Calculated properties

We ran SevenNet-l3i5 (machine-learned potential) on TiRu₂Ni₃Al₄ (P4mm) and found that its bulk modulus is 198 GPa.

When the S_O defect (site 1 of 3) in FeSeO₃F (P2₁/c) (substituted fraction x = 1/24) is calculated with MS-PBEl (remark: not the ground state), the net spin moment of the cell is 40 μB and the largest spin moment on one atom is 4.162 μB.

We ran TASK on Sn substituting for Cr in C40 CrSi2 (P6222) (1 in 9) and found that its calculated gap between filled and empty levels is 0.000 eV.

When Sc₃Ir₂Zn (101) (P4/mmm) (6.1 Å slab) is calculated with DFT (r2SCAN) (remark: doubtful), the density of states within about 0.2 eV of the Fermi level is 0.939 states/eV per atom.

When Li₃LaAs₂ (101̄0) (P3̄m1) (18.7 Å slab) is calculated with hybrid DFT (HSE06), the calculated band gap is 0.76 eV.

When the Li_Ga defect in MAX-phase Ti₂GaC (substituted fraction x = 1/8) is calculated with DFT (r2SCAN), the lattice constant a is 3.064 Å, the lattice constant c is 13.48 Å, the mean distance from the doped site to its 12 nearest neighbours is 2.975 Å and the change in volume per atom is 0.687 %.

When the neutral Mn_Pt defect in MnPtCu₂ (P4/mmm) (calculated in a cell of 32 atoms) is calculated with DFT (LDA), the density of states within about 0.4 eV of the Fermi level is 0.557 states/eV per atom, the spin polarisation near the Fermi level is -29.40 %, the net spin moment of the cell is 36.23 μB and the largest spin moment on one atom is 3.669 μB.

When ScMnFe₄ (F4̄3m) is calculated with MACE-MPA-0 (machine-learned potential), the bulk modulus is 128 GPa.

We ran DFT-PBEsol on the (110) surface of ErS (Fm-3m) (9.7 Å film) (remark: not the ground state) and found that its work function is 2.51 eV.

We ran DFT-PBEsol on MoMnNi₁₄ (P4/mmm) and found that its density of states within about 0.4 eV of the Fermi level is 1.490 states/eV per atom, its spin polarisation near the Fermi level is -17.26 % and its largest spin moment on one atom is 2.977 μB.

When the neutral V_P defect in Ta₅Ni₄P₄ (P1̄) (calculated in a cell of 26 atoms) is calculated with DFT-PBEsol, the density of states within about 0.4 eV of the Fermi level is 0.535 states/eV per atom.

We ran r2SCAN+rVV10 on the Zn_Ag defect (next to 12 Ag) in Ag₃Cu₂ (P4/mmm) (substituted fraction x = 1/24) and found that its density of states within about 0.4 eV of the Fermi level is 0.267 states/eV per atom.

When the W_V defect in KVCl₆ (F4̄3m) (substituted fraction x = 1/4) is calculated with DFT (r2SCAN) (remark: doubtful), the substitution energy is 0.31 eV.

When Ba₂Ta₂O₇ (C2/m) is calculated with MGGAC (remark: doubtful), the hole mass (harmonic mean over directions) is 2.677 m_e.

When the neutral Cu_Mg defect in SrMgCu₂Si₂ (P3̄m1) (calculated in a cell of 24 atoms) is calculated with DFT (r2SCAN), the mean outward shift of the defect site's first shell of neighbours is -0.051 Å and the largest shift of a host atom is 0.074 Å.

We ran DFT (r2SCAN) on N substituting for O in Ba2Y2Ge2O (I4/mmm) (1 in 5) and found that its substitution energy is 3.09 eV.

We ran r2SCAN+D3(BJ) on a neutral O interstitial in ZrMoAl6 (P4/mmm) (32-atom cell) and found that its density of states within about 0.4 eV of the Fermi level is 0.303 states/eV per atom.

When the (11-20) surface of Sn3P4 (R-3m) (4.1 Å film) is calculated with r2SCAN+D3(BJ)-ATM, the work function is 4.72 eV.

When ScIn₂AlGaN₅ (Cm) is calculated with hybrid DFT (HSE06), the elastic Debye temperature is 502.8 K.

When the neutral In_Au defect (site 4 of 5) in Au₅In₆Sb₄ (P1) (30-atom supercell, referenced to the pure elements) is calculated with hybrid DFT (HSE06) (remark: doubtful: it includes the strain energy of another functional's geometry), the formation energy is 0.71 eV.

We ran mBEEF on a neutral Ti vacancy (site 3 of 3) in TaTi5C4Si2 (P-3m1) (48-atom cell) and found that its density of states within about 0.4 eV of the Fermi level is 0.332 states/eV per atom.

When LaPdMnGe2 (I-4m2) is calculated with DFT (r2SCAN), the density of states within about 0.2 eV of the Fermi level is 0.320 states/eV per atom, the spin polarisation near the Fermi level is 13.84 % and the largest spin moment on one atom is 3.814 μB.

We ran DFT (r2SCAN) on the neutral Sn_Pd defect in PdCuSn₂ (P3̄m1) (36-atom supercell, referenced to the pure elements) (remark: doubtful) and found that its formation energy is 2.01 eV.

When MoAlSb (100) (I4mm) (3.4 Å slab) is calculated with DFT-PBEsol, the density of states within about 0.2 eV of the Fermi level is 0.774 states/eV per atom.

We ran v2-sregTM on the Au_Pd defect in YPdAs₂ (C2/m) (substituted fraction x = 1/8) (remark: doubtful: the cells may differ in a second way, such as a distortion that only some of them made, so their differences needn't come from the stated change) and found that its density of states within about 0.4 eV of the Fermi level is 0.596 states/eV per atom.

When Ba₂Pd₆CuP (112̄0) (R3̄m) (10.2 Å slab) is calculated with DFT (r2SCAN), the work function is 3.62 eV.

We ran DFT (r2SCAN) on the neutral V_Hf defect in SrHfIr₂Al (I4̄m2) (calculated in a cell of 25 atoms) and found that its density of states within about 0.4 eV of the Fermi level is 0.445 states/eV per atom.

When delta-Pd₂Al₃ is calculated with DFT (r2SCAN), the volume is 15.9 Å³/atom.

When SrMnRhGe₂ (I4̄m2) is calculated with OFR2, the density of states within about 0.2 eV of the Fermi level is 0.392 states/eV per atom, the spin polarisation near the Fermi level is 10.33 % and the largest spin moment on one atom is 2.873 μB.

When the Re_Mn defect in Heusler Co₂MnGa (Fm3̄m) (12.5% Re-doped) is calculated with DFT (r2SCAN), the density of states within about 0.4 eV of the Fermi level is 0.639 states/eV per atom, the spin polarisation near the Fermi level is 19.33 %, the net spin moment of the cell is 33.72 μB and the largest spin moment on one atom is 3.144 μB.

We ran BEEF-vdW on PtCu4 (I4/mmm) and found that its density of states within about 0.2 eV of the Fermi level is 0.317 states/eV per atom.

We ran DFT (r2SCAN) on La₅As₄Bi (110) (I4/mmm) (9.3 Å slab) and found that its electron affinity is 3.70 eV.